DFT results

Calculations on a 3C-SiC crystal (F-43m) with 3.0×10²¹ thallium atoms per cubic centimeter incorporated on 6.25% of its carbon sites (neutral dopants on a regular lattice, r2SCAN cell of the dopant-free crystal, SOC off) with HSE06 on r²SCAN geometries (remark: not checked against measurements; the valence band edge is ill-defined) yield a calculated mean energy of the second-lowest impurity band in the gap relative to the VBM of 1.77 eV, a calculated onset of the second-lowest impurity band in the band gap above the VBM of 1.33 eV, a calculated maximum energy of the second-lowest defect band in the gap above the VBM of 2.29 eV, a filling fraction of the second-lowest in-gap impurity band of 75 %, a fraction of the second-lowest impurity band in the gap localized on Tl of 31 % and a localization on the atoms neighbouring Tl of the second-lowest in-gap impurity band of 25 %.